{"compound": "PbSCNCl", "space_group": "Pnma", "method": "r2SCAN", "field gradient Vzz (Pb) [×10²¹ V/m²]": 3.27, "field gradient's asymmetry (Pb)": 0.05, "field gradient Vzz (C) [×10²¹ V/m²]": -3.34, "field gradient's asymmetry (C)": 0.16, "field gradient Vzz (N) [×10²¹ V/m²]": -4.32, "field gradient's asymmetry (N)": 0.02}
{"compound": "platinum arsenide Pt8As", "space_group": "I4/mmm", "method": "r2SCAN", "field gradient Vzz (As) [×10²¹ V/m²]": -0.33, "field gradient's asymmetry (As)": 0.00, "quadrupole coupling size (As) [MHz]": 2.49, "highest NQR line (As) [MHz]": 1.25}
{"compound": "gold indium telluride Au2InTe3", "space_group": "Cc", "method": "r2SCAN+rVV10", "field gradient Vzz (In) [×10²¹ V/m²]": -3.28, "field gradient's asymmetry (In)": 0.95, "quadrupole coupling size (In) [MHz]": 61.3, "highest NQR line (In) [MHz]": 9.43}
{"compound": "intermetallic ScZrZn6", "space_group": "Amm2", "method": "r2SCAN", "field gradient Vzz (Sc) [×10²¹ V/m²]": 1.11, "field gradient's asymmetry (Sc)": 0.15, "quadrupole coupling size (Sc) [MHz]": 5.90, "highest NQR line (Sc) [MHz]": 1.26, "field gradient Vzz (Zr) [×10²¹ V/m²]": 5.29, "field gradient's asymmetry (Zr)": 0.07}
{"compound": "intermetallic W5Mo6Al", "space_group": "Immm", "method": "r2SCAN", "field gradient Vzz (Al) [×10²¹ V/m²]": 0.20, "field gradient's asymmetry (Al)": 0.22, "quadrupole coupling size (Al) [MHz]": 0.720, "highest NQR line (Al) [MHz]": 0.214}
{"compound": "scandium titanium oxide ScTiO", "space_group": "P4/nmm", "method": "r2SCAN", "field gradient Vzz (Sc) [×10²¹ V/m²]": -3.57, "field gradient's asymmetry (Sc)": 0.31, "quadrupole coupling size (Sc) [MHz]": 19.0, "highest NQR line (Sc) [MHz]": 4.03, "field gradient Vzz (Ti) [×10²¹ V/m²]": 2.68, "field gradient's asymmetry (Ti)": 0.26}
{"compound": "potassium yttrium scandium oxide K4Y3ScO8", "space_group": "R-3m", "method": "r2SCAN", "field gradient Vzz (Y) [×10²¹ V/m²]": 9.43, "field gradient's asymmetry (Y)": 0.20, "field gradient Vzz (Sc) [×10²¹ V/m²]": 2.47, "field gradient's asymmetry (Sc)": 0.00, "quadrupole coupling size (Sc) [MHz]": 13.1, "highest NQR line (Sc) [MHz]": 2.81}
{"compound": "cobalt germanide CoGe", "space_group": "C2/m", "method": "r2SCAN", "field gradient Vzz (Co) [×10²¹ V/m²]": 1.41, "field gradient's asymmetry (Co)": 0.31, "quadrupole coupling size (Co) [MHz]": 14.3, "highest NQR line (Co) [MHz]": 3.04, "field gradient Vzz (Ge) [×10²¹ V/m²]": -7.33, "field gradient's asymmetry (Ge)": 0.05}
{"compound": "elpasolite BiNaCs2Cl6", "method": "r2SCAN+rVV10", "field gradient Vzz (Cs) [×10²¹ V/m²]": 0.00, "field gradient Vzz (Na) [×10²¹ V/m²]": 0.00, "field gradient Vzz (Bi) [×10²¹ V/m²]": 0.00, "field gradient Vzz (Cl) [×10²¹ V/m²]": 8.72, "field gradient's asymmetry (Cl)": 0.00, "quadrupole coupling size (Cl) [MHz]": 17.2}
{"compound": "CdAsBr", "space_group": "P2_1/m", "method": "r2SCAN+rVV10", "field gradient Vzz (Br) [×10²¹ V/m²]": -19.9, "field gradient's asymmetry (Br)": 0.28, "quadrupole coupling size (Br) [MHz]": 148, "highest NQR line (Br) [MHz]": 75.0}
{"compound": "BAsSe4", "space_group": "I-4", "method": "r2SCAN+rVV10", "field gradient Vzz (B) [×10²¹ V/m²]": 0.16, "field gradient's asymmetry (B)": 0.00, "quadrupole coupling size (B) [MHz]": 0.157, "highest NQR line (B) [MHz]": 0.079, "field gradient Vzz (As) [×10²¹ V/m²]": 0.48, "field gradient's asymmetry (As)": 0.00}
{"compound": "Ti2AlB2", "space_group": "Cmmm", "method": "r2SCAN", "field gradient Vzz (Ti) [×10²¹ V/m²]": -1.42, "field gradient's asymmetry (Ti)": 0.56, "quadrupole coupling size (Ti) [MHz]": 8.46, "highest NQR line (Ti) [MHz]": 1.75, "field gradient Vzz (Al) [×10²¹ V/m²]": -0.57, "field gradient's asymmetry (Al)": 0.99}